Task: estimate the HSE06 hybrid DFT result for P on C's site next to interstitial H in 4H-SiC in P63mc (on the quasi-cubic site of C, net spin 1 μB at charge +1 and 0 μB at charge 0, in a metastable form at charge +1) (remark: one charge is never the lowest (negative U); such energies were too low in their lab check).
Answer: vertical emission energy for radiative electron capture at charge state +1 1.97 eV and vertical photoionization energy for hole emission from charge state +1 1.17 eV

Task: estimate the r2SCAN meta-GGA result for Ni on Y's site in cubic Y2O3 in Ia-3 (on the Y site with 6 O neighbours at a mean 2.28 Å, net spin 1 μB at charge -2 and 0 μB at charge -3, in a metastable form at charge -2) (remark: it has rearranged away from the named sites; the host also self-traps holes; such energies were too low in their lab check).
Answer: vertical emission energy for radiative hole capture at charge state -3 2.95 eV

Task: estimate the DD-r2SCAN result for an Ir-for-Zr substitution in monoclinic zirconia in P21/c, No. 14 (net spin 1 μB at charge -4 and 0 μB at charge -5) (remark: it has rearranged away from the named sites; one charge is never the lowest (negative U); such values missed their lab check).
Answer: vertical emission energy for radiative electron capture at charge state -4 0.15 eV and vertical optical transition energy for electron ionization at q = -5 2.25 eV

Task: estimate the HISS result for a C-for-O substitution in A-type lanthanum oxide (net spin 1 μB at charge +1 and 2 μB at charge 0, in a metastable form at charge 0) (remark: one charge is never the lowest (negative U); the host also self-traps holes; such values missed their lab check).
Answer: vertical emission energy for radiative hole capture at charge state 0 3.77 eV

Task: estimate the HISS result for a C-for-O substitution in cubic indium oxide (net spin 1 μB at charge +5 and 0 μB at charge +4, in a metastable form at charge +4) (remark: it has rearranged away from the named sites; one charge is never the lowest (negative U); the same atoms are lower as another defect; an unsure charge correction; the host also self-traps holes; such values missed their lab check).
Answer: vertical emission energy for radiative hole capture at charge state +4 1.05 eV

Task: estimate the DD-r2SCAN result for a Si-for-Hf substitution next to a C-for-O substitution in baddeleyite-type hafnium oxide (on the O site with 4 Hf neighbours at a mean 2.20 Å, net spin 0 μB at charge +2 and 1 μB at charge +1, in a metastable form at charge +2) (remark: it has rearranged away from the named sites; one charge is never the lowest (negative U); such values missed their lab check).
Answer: vertical emission energy for radiative electron capture at charge state +2 2.57 eV and vertical optical transition energy for electron ionization at q = +1 5.18 eV

Task: estimate the DD-r2SCAN result for a S-for-O substitution in ordered Hf0.5Zr0.5O2 in Pc, No. 7 (on the O site with 2 Hf + 2 Zr neighbours at a mean 2.19 Å, net spin 0 μB at charge +6 and 1 μB at charge +5) (remark: it has rearranged away from the named sites; one charge is never the lowest (negative U); an unsure charge correction; a lower structure may be missing; such values missed their lab check).
Answer: vertical emission energy for radiative electron capture at charge state +6 1.35 eV and vertical optical transition energy for electron ionization at q = +5 5.57 eV

Q: What does r2SCAN meta-GGA give for a Ni-for-Al substitution in corundum (alumina) (net spin 0 μB at charge +1 and 1 μB at charge 0) (remark: such energies were too low in their lab check)?
A: The vertical emission energy for radiative electron capture at charge state +1 is 4.79 eV, the vertical optical transition energy for electron ionization at q = 0 is 6.87 eV, the vertical emission energy for radiative hole capture at charge state 0 is 0.28 eV and the vertical photoionization energy for hole emission from charge state +1 is 2.36 eV.

Task: estimate the DD-r2SCAN result for a N self-interstitial in cubic boron nitride (net spin 1 μB at charge 0 and 0 μB at charge -1) (remark: such values missed their lab check).
Answer: vertical emission energy for radiative electron capture at charge state 0 2.21 eV, vertical optical transition energy for electron ionization at q = -1 3.60 eV, vertical emission energy for radiative hole capture at charge state -1 3.08 eV and vertical photoionization energy for hole emission from charge state 0 4.47 eV

Task: estimate the HSE06 hybrid DFT result for a Tc-for-Si substitution in β-silicon nitride (net spin 1 μB at charge 0 and 0 μB at charge -1) (remark: such energies were too low in their lab check).
Answer: vertical emission energy for radiative electron capture at charge state 0 1.99 eV, vertical optical transition energy for electron ionization at q = -1 3.33 eV, vertical emission energy for radiative hole capture at charge state -1 2.44 eV and vertical photoionization energy for hole emission from charge state 0 3.78 eV

Task: estimate the HISS result for a substitutional Y atom in cubic carbon in Fd-3m, No. 227 (net spin 1 μB at charge +2 and 0 μB at charge +1) (remark: may be a broken-symmetry spin state; the spin is unsure; such values missed their lab check).
Answer: vertical emission energy for radiative electron capture at charge state +2 5.16 eV, vertical optical transition energy for electron ionization at q = +1 5.85 eV, vertical emission energy for radiative hole capture at charge state +1 0.16 eV and vertical photoionization energy for hole emission from charge state +2 0.86 eV

Q: What does HISS give for the K interstitial next to a C-for-O substitution in alpha-quartz silica in P3221, No. 154 (net spin 1 μB at charge +2 and 2 μB at charge +1, in a metastable form at charge +1) (remark: it has rearranged away from the named sites; a lower electronic state was found; such values missed their lab check)?
A: The vertical emission energy for radiative electron capture at charge state +2 is 1.65 eV and the vertical photoionization energy for hole emission from charge state +2 is 7.33 eV.

Q: What does HSE06 hybrid DFT give for a Ga vacancy defect next to an Al-for-Ga substitution in gallium nitride (net spin 2 μB at charge +1 and 3 μB at charge 0, in a metastable form at charge +1) (remark: may be a broken-symmetry spin state; the spin is unsure; such energies were too low in their lab check)?
A: The vertical emission energy for radiative electron capture at charge state +1 is 2.17 eV, the vertical optical transition energy for electron ionization at q = 0 is 2.99 eV, the vertical emission energy for radiative hole capture at charge state 0 is 0.22 eV and the vertical photoionization energy for hole emission from charge state +1 is 1.05 eV.

Q: What does HSE06 hybrid DFT give for Ru on Ti's site in rutile TiO2 in P42/mnm (net spin 1 μB at charge -1 and 0 μB at charge -2) (remark: depends on the cell's size; the host also self-traps holes; such energies were too low in their lab check)?
A: The vertical emission energy for radiative hole capture at charge state -2 is 2.20 eV and the vertical photoionization energy for hole emission from charge state -1 is 3.28 eV.

Q: What does r2SCAN meta-GGA give for the vanadium interstitial next to a substitutional Au atom in silicon (net spin 2 μB at charge 0 and 3 μB at charge -1) (remark: such energies were too low in their lab check)?
A: The vertical emission energy for radiative electron capture at charge state 0 is 0.12 eV, the vertical optical transition energy for electron ionization at q = -1 is 0.25 eV, the vertical emission energy for radiative hole capture at charge state -1 is 0.53 eV and the vertical photoionization energy for hole emission from charge state 0 is 0.65 eV.

Q: What does HSE06 hybrid DFT give for the F interstitial next to an Al-for-Ga substitution in monoclinic IGZO in P2/m, No. 10 (with its cations ordered, net spin 2 μB at charge +1 and 1 μB at charge 0) (remark: the same atoms are lower as another defect; such energies were too low in their lab check)?
A: The vertical emission energy for radiative electron capture at charge state +1 is 1.18 eV and the vertical photoionization energy for hole emission from charge state +1 is 1.84 eV.

Q: What does DD-r2SCAN give for a Mg vacancy defect in magnesium oxide (net spin 1 μB at charge -1 and 0 μB at charge -2) (remark: such values missed their lab check)?
A: The vertical emission energy for radiative electron capture at charge state -1 is 4.79 eV, the vertical optical transition energy for electron ionization at q = -2 is 7.86 eV, the vertical emission energy for radiative hole capture at charge state -2 is 0.76 eV and the vertical photoionization energy for hole emission from charge state -1 is 3.83 eV.

Task: estimate the HSE06 hybrid DFT result for a Ga vacancy defect next to a Ca-for-Ga substitution in beta-gallium oxide in C2/m, No. 12 (on the Ga site with 4 O neighbours at a mean 1.84 Å and the Ga site with 6 O neighbours at a mean 2.00 Å, net spin 2 μB at charge 0 and 1 μB at charge -1) (remark: the same atoms are lower as another defect; the host also self-traps holes; such energies were too low in their lab check).
Answer: vertical emission energy for radiative hole capture at charge state -1 0.56 eV and vertical photoionization energy for hole emission from charge state 0 3.01 eV